Computed values

Compound & Symmetry & System & Method & Remark & Result \\
\hline
Pt(MeCp)(CH3)3 adsorbed on Si-terminated PtSi(011) (axes b < a < c) precovered with 3.8 N(CH3)2 per nm² & - & slab area 1.58 × 10⁻¹⁴ cm² per cell & RPBE//rev-vdW-DF2 & the same calculation in rev-vdW-DF2 missed its lab check on clean surfaces; it binds differently on the clean surface & change in E_ads with respect to the pristine surface (positive = less strongly bound) 0.28 eV \\
Mn-doped polar orthorhombic ZrO2 (Pca2₁) with Mn on 9.38% of cation sites and charge-compensating vacancies on 4.69% of O sites & - & σ = 0, Zr29Mn3O61 SQS (one configuration), homogeneous P reversal through P4_2/nmc & r2SCAN+rVV10 & a more distorted form of the stress-free polar phase is lower; an electronic state is unsure; the tetragonal structure is no minimum here, so the path may pass by others & average volume per cation in the transition-state structure 33.77 Å³; computed bandgap (at the transition state) 1.79 eV \\
Si dangling bond (backed by two Si and one Ge) with added H near the interface of SiO2 on Si0.75Ge0.25(110) strained to Si & - & d_int = 0.9 Å (in Si0.75Ge0.25, from interface #2) & r²SCAN & one site in one model; a lower structure may be missing; the same calculation in HSE06 missed its lab check & E_pass (vs. H2 molecules, EF at Si0.75Ge0.25 midgap, exothermic if negative) -1.00 eV \\
C & Fd-3m, No. 227 & defect pair of a substitutional O atom and a substitutional Mg atom, charge state -1, Cs symmetry & r²SCAN & - & interatomic distance d_O–C from the defect O, averaged over 2 adjacent C atoms 1.426 Å; total spin magnetic moment 1 μ_B \\
rock salt AlN with Ca on 12.5% of the cation sites and Hf on 12.5% of the cation sites & - & stress-free, one quasi-random Al36Ca6Hf6N48 cell & r²SCAN & not checked against measurements & a-axis lattice constant 4.247 Å \\
InGaZnO4 & P2/m & Ag on Ga's site, with its cations ordered, net spin 1 μB at charge +1 and 0 μB at charge 0 & r²SCAN & one charge would lose its carrier to a band; depends on the cell's size; from an extrapolated curve; such barriers missed their lab check, and real ones can be far lower & classical e⁻ capture barrier (CCD curve crossing, q_initial = +1) 1.80 eV; electron capture barrier from Marcus theory (initial charge state +1) 2.28 eV; Marcus barrier height for hole trapping at the defect with charge 0 0.15 eV \\
the aqueous oxidation of the Si-Sn bond of Si(OH)3-SnH3 (a cluster model of SiGeSn) by HO2⁻ & - & 3 further explicit waters, etchant at 1 mol/L, multistep oxidation & r2SCAN-D4/SMD//B3LYP-D4 & this method missed its lab check & reactant-complex free energy at 25 °C, referenced to the free reactants -26.8 kJ/mol; relative Gibbs energy of TS1 (Si-O formation, 25 °C, separated reactants taken as zero) 11.7 kJ/mol; free energy of the adduct intermediate relative to the isolated reactants at 25 °C -25.1 kJ/mol; ΔGPC relative to isolated reactants (T = 25 °C) -465.2 kJ/mol \\
a free-standing (110) film of 6 cation layers cut from tetragonal (P42/nmc) ZrO2 & - & indexed on a 3.6 × 3.6 × 5.2 Å cell, with 2 H2O taken up on each face per 26 Å² cell & one-shot HSE06 on r2SCAN+rVV10 orbitals and geometries & this method missed its lab check; sensitive to the arrangement of H; the k-mesh can miss a band edge & ionisation energy from the bulk band edge (mean of both faces) 6.81 eV \\
α-quartz SiO2 & - & Si-site vacancy, total magnetization (μB): 1 for q = -1, 0 for q = -2, metastable minimum for q = -2 & r²SCAN & one charge is never the lowest (negative U); from an extrapolated curve; such barriers missed their lab check, and real ones can be far lower & classical hole trapping barrier from configuration-coordinate potential energy curves, defect charge -2 before capture 1.91 eV \\
HfSiSe & P4/nmm, No. 129 & DFT-r2SCAN optimised crystal structure & r2SCAN + spin-orbit coupling + Boltzmann transport with a constant mean free path & the same calculation in r2SCAN missed its lab check; so anisotropic that a polycrystal's value can lie far from the mean & ordinary RH at 295 K (H ∥ a, low-field limit, negative if electron-like) -29.2 ×10⁻¹⁰ m³/C; 295 K low-field ordinary Hall coefficient (B along c, electrons negative, holes positive) 1.96 ×10⁻¹⁰ m³/C; ordinary Hall coefficient R0 in the weak-field limit at 295 K, averaged over directions (negative for electron-like carriers) -18.8 ×10⁻¹⁰ m³/C \\
Ge(111), with one Br on each top Ge atom & - & etch step (*Ge)2GeBr2 + HBr(g) → (*Ge)GeBr3 + *GeH (HBr breaking the Ge-Ge back bond; once the site has reacted with 1 Br2), 1.25 nm² cell & r2SCAN+rVV10 & an adsorbed atom starts beneath the surface; includes the strain of a crowded layer; other bonds change too; the saddle covers only a later part of the step & Ge-Br separation at the saddle point (bond formed in the reaction) 2.63 Å; Ge-H separation at the saddle point (bond formed in the reaction) 1.69 Å; Br-H separation at the saddle point (bond broken in the reaction) 1.92 Å; r‡(Ge-Ge), bond cleaved in the reaction 5.88 Å; lower bound on the imaginary-mode wavenumber of the transition state 154 cm^-1 \\
Ir & Fm-3m, No. 225 & He–vacancy complex & RPBE on rescaled r2SCAN geometries & not checked against measurements & log10 of the vacancy concentration per host atom required to trap 50% of the He at 100 °C -65.2; log10 of the vacancy concentration per host atom required to trap 50% of the He at 400 °C -35.6; log10 of the vacancy concentration per host atom required to trap 50% of the He at 800 °C -21.8 \\
EtOH adsorbed on bare TiN(111), ending in Ti & - & non-dissociative adsorption, θ = 1.08 nm⁻² & r2SCAN+rVV10 & this method missed its lab check; the slab's magnetism is unchecked; the slab's magnetism is probably much exaggerated; at best metastable, as a reacted form is lower in r2SCAN+rVV10 & binding energy to the surface (negative if bound) -1.17 eV \\
amorphous Ga2O3 & - & O atom (bonded to 3 Ga at 1.81 to 1.89 Å), defect-free, quenched sample 1 & r2SCAN with semicore states & such values missed their lab check; a learned potential made the glass & ¹⁷O quadrupolar coupling constant C_Q 4.89 MHz \\
Ni2Si & Pnma & Si on Ni's site paired with interstitial Ni, lowest such form found & r2SCAN + dilute-defect thermodynamics with r2SCAN vibrations & not checked against measurements & log10 ceq (per lattice site) at 400 °C, stoichiometric composition -28.9; log10 of the equilibrium defect concentration per lattice site at 400 °C with 0.2 at.% excess Ni -31.8; log10 of the equilibrium defect concentration per lattice site at 400 °C with 0.2 at.% excess Si -20.2 \\
amorphous In-Ga oxide (In:Ga = 1:2) & - & Ga atom (bonded to 5 O; to 4 O without the defect; 3.67 Å from the defect) at an O vacancy holding one H (charge +1; as H on metal; the missing O was bonded to 1 In and 3 Ga; nearest metals Ga at 2.1 Å, Ga at 2.1 Å, In at 2.2 Å, Ga at 2.4 Å and Ga at 3.2 Å) & HSE06 on r2SCAN geometries & such values missed their lab check; a learned potential made the glass; the sign means little, as η is near 1 & C_Q(⁷¹Ga) 15.6 MHz \\
clean Cu(111) & - & reaction Hf(NMe2)4 → C8H23HfN4* + H* (by C-H scission; Hf(NMe2)4 = tetrakis(dimethylamido)hafnium) at a full inhibitor layer of diethyl sulfide (bound by Et2S → C4H9S* + ½ H2; 2.7 per nm²), 1.48 nm² of surface per supercell & optB88-vdW//r2SCAN+rVV10 & not checked against measurements; a product has no bond to the surface, and might desorb; the inhibitors move aside, over an unknown barrier & ΔEr for forming the adsorbed products from the non-interacting reactants 0.56 eV \\
reaction chd* → cyclo[CH2CHCHCHCHCH]* + H* on Si-terminated Mo3Si(110) & - & chd: 1,3-cyclohexadiene & RPBE//rev-vdW-DF2 & - & activation barrier relative to the adsorbed reactant 0.89 eV; ETS − E(gas-phase reactant) 0.79 eV \\
the reaction NbBr2* + H* → NbBr* + HBr* on Si-terminated NbSi2(10-12) & - & - & harmonic transition-state theory on rev-vdW-DF2 & this method missed its lab check on barriers & common logarithm of the rate constant of the back reaction in s⁻¹ per site, at 300 °C and unit coverages 12.1 \\
self-adatom on Ru(0001) precovered with 5.9 P atoms nm⁻² & - & slab area 1.02 × 10⁻¹⁴ cm² per cell & rev-vdW-DF2 & this method missed its lab check on clean surfaces; the surface itself rearranges & E_form relative to bulk Ru 0.40 eV; change in E_ads with respect to the pristine surface (positive = less strongly bound) -0.94 eV \\
clean W(110) & - & (cyclopentadienyl)tris(dimethylamido)hafnium adsorbed on a full inhibitor layer of 1,2,4-triazole (bound by triazole → C2H3N3*; 2.7 per nm²), 1.48 nm² of surface per supercell & transition-state theory on rev-vdW-DF2//r2SCAN+rVV10 & not checked against measurements; with estimated vibrations & activation energy for molecular desorption from the Arrhenius equation at 250 °C 0.97 eV; decadic logarithm of the molecular desorption rate constant in s⁻¹ at 150 °C 7.6; decadic logarithm of the molecular desorption rate constant in s⁻¹ at 250 °C 9.8; decadic logarithm of the molecular desorption rate constant in s⁻¹ at 350 °C 11.3 \\
substoichiometric polar Pca2_1 HfO2 with uncompensated oxygen vacancies occupying 3.12% of the O sublattice & - & (001) film under -2% biaxial epitaxial strain, Hf32O62 cell & r2SCAN+rVV10 & - & effective coordination number of hafnium 6.6; average bond length of Hf 2.112 Å; effective coordination number of oxygen 3.4; average bond length of O 2.111 Å \\
otherwise clean GaAs(001)-β2(2×4) & - & reaction CH3* + H* → CH4(g) (recombinative desorption) at a threefold atom at the trench's edge and the dimer atom that it bears (Ga-CH3 and As-H), 2.55 nm² cell & r2SCAN+rVV10 & the surface rearranged as it relaxed & zero-point correction to the activation barrier -0.09 eV; zero-point vibrational energy (ZPVE) correction to the reaction energy for forming the separated products 0.03 eV \\
N2H4 adsorbed on Mo(110) precovered with 2.3 (Cp) per nm² & - & 1.75 nm² cell & rev-vdW-DF2 & - & shortest adsorbate-to-substrate N–Mo bond distance 2.30 Å; intramolecular N–H bond length of the adsorbed species 1.03 Å; N-N bond length of the adsorbed species 1.46 Å \\